When CaNiCuGa (R3m, no. 160) is calculated with r2SCAN, the Ca 3d partial density of states at the Fermi level per eV per Ca atom is 0.25, the Ni 3d partial density of states at the Fermi level per eV per Ni atom is 0.52, the Cu 3d partial density of states at the Fermi level per eV per Cu atom is 0.11, the Ga 4s partial density of states at the Fermi level per eV per Ga atom is 0.038 and the Ga 4p partial density of states at the Fermi level per eV per Ga atom is 0.61.
When BaPd3Ag9 (C2/m, no. 12) is calculated with r2SCAN, the Ba 5d partial density of states at the Fermi level per eV per Ba atom is 0.37, the Pd 4d partial density of states at the Fermi level per eV per Pd atom is 0.24 and the Ag 4d partial density of states at the Fermi level per eV per Ag atom is 0.039.
When CaPtSn2 (P21/m, no. 11) is calculated with r2SCAN, the Ca 3d partial density of states at the Fermi level per eV per Ca atom is 0.29, the Pt 5d partial density of states at the Fermi level per eV per Pt atom is 0.25, the Sn 5s partial density of states at the Fermi level per eV per Sn atom is 0.043 and the Sn 5p partial density of states at the Fermi level per eV per Sn atom is 0.39.
We ran r2SCAN on Hf3Rh4Zn (P4/mmm, no. 123) and found that its Hf 5d partial density of states at the Fermi level per eV per Hf atom is 0.56, its Rh 4d partial density of states at the Fermi level per eV per Rh atom is 0.55 and its Zn 3d partial density of states at the Fermi level per eV per Zn atom is 0.006.
When Zr3PdPt2Zn3 (P-62m, no. 189) is calculated with r2SCAN, the Zr 4d partial density of states at the Fermi level per eV per Zr atom is 0.94, the Pd 4d partial density of states at the Fermi level per eV per Pd atom is 0.16, the Pt 5d partial density of states at the Fermi level per eV per Pt atom is 0.17 and the Zn 3d partial density of states at the Fermi level per eV per Zn atom is 0.010.
When Sr2Ca6Ni (Fm-3m, no. 225) is calculated with r2SCAN, the Sr 4d partial density of states at the Fermi level per eV per Sr atom is 0.67, the Ca 3d partial density of states at the Fermi level per eV per Ca atom is 0.36 and the Ni 3d partial density of states at the Fermi level per eV per Ni atom is 0.099.
When ZrNb (Pmmn, no. 59) is calculated with r2SCAN, the Zr 4d partial density of states at the Fermi level per eV per Zr atom is 1.12 and the Nb 4d partial density of states at the Fermi level per eV per Nb atom is 1.16.
When Ni2RhGe (P21, no. 4) is calculated with r2SCAN, the Ni 3d partial density of states at the Fermi level per eV per Ni atom is 1.09, the Rh 4d partial density of states at the Fermi level per eV per Rh atom is 0.81, the Ge 4s partial density of states at the Fermi level per eV per Ge atom is 0.025 and the Ge 4p partial density of states at the Fermi level per eV per Ge atom is 0.19.
When W3Co3N (Fd-3m) is calculated with r2SCAN, the W 5d partial density of states at the Fermi level per eV per W atom is 0.59, the Co 3d partial density of states at the Fermi level per eV per Co atom is 0.68 and the N 2p partial density of states at the Fermi level per eV per N atom is 0.067.
We ran r2SCAN on LaPt2GaAl (P4/nmm) and found that its La 5d partial density of states at the Fermi level per eV per La atom is 1.07, its La 4f partial density of states at the Fermi level per eV per La atom is 0.13, its Pt 5d partial density of states at the Fermi level per eV per Pt atom is 0.55, its Ga 4s partial density of states at the Fermi level per eV per Ga atom is 0.072, its Ga 4p partial density of states at the Fermi level per eV per Ga atom is 0.58 and its Al 3p partial density of states at the Fermi level per eV per Al atom is 0.89.
When LaCuAu (P-6m2) is calculated with r2SCAN, the La 5d partial density of states at the Fermi level per eV per La atom is 0.97, the La 4f partial density of states at the Fermi level per eV per La atom is 0.12, the Cu 3d partial density of states at the Fermi level per eV per Cu atom is 0.061 and the Au 5d partial density of states at the Fermi level per eV per Au atom is 0.057.
We ran r2SCAN on LaPdCuSb2 (P4/nmm, no. 129) and found that its La 5d partial density of states at the Fermi level per eV per La atom is 0.54, its La 4f partial density of states at the Fermi level per eV per La atom is 0.15, its Pd 4d partial density of states at the Fermi level per eV per Pd atom is 0.37, its Cu 3d partial density of states at the Fermi level per eV per Cu atom is 0.14, its Sb 5s partial density of states at the Fermi level per eV per Sb atom is 0.035 and its Sb 5p partial density of states at the Fermi level per eV per Sb atom is 0.49.
When Ho11In6Si4 (I4/mmm, no. 139) is calculated with r2SCAN, the Ho 5d partial density of states at the Fermi level per eV per Ho atom is 0.52, the In 5s partial density of states at the Fermi level per eV per In atom is 0.024, the In 5p partial density of states at the Fermi level per eV per In atom is 0.42 and the Si 3p partial density of states at the Fermi level per eV per Si atom is 0.14.
When Zr4SnS8 (R-3m, no. 166) is calculated with r2SCAN, the Zr 4d partial density of states at the Fermi level per eV per Zr atom is 0.97, the Sn 5s partial density of states at the Fermi level per eV per Sn atom is 0.037, the Sn 5p partial density of states at the Fermi level per eV per Sn atom is 0.075 and the S 3p partial density of states at the Fermi level per eV per S atom is 0.11.
When Ca4CuAl3 (Pmm2, no. 25) is calculated with r2SCAN, the Ca 3d partial density of states at the Fermi level per eV per Ca atom is 0.43, the Cu 3d partial density of states at the Fermi level per eV per Cu atom is 0.091 and the Al 3p partial density of states at the Fermi level per eV per Al atom is 0.64.
We ran r2SCAN on ScCoPt2 (P4/mmm, no. 123) and found that its Sc 3d partial density of states at the Fermi level per eV per Sc atom is 0.19, its Co 3d partial density of states at the Fermi level per eV per Co atom is 0.45 and its Pt 5d partial density of states at the Fermi level per eV per Pt atom is 0.18.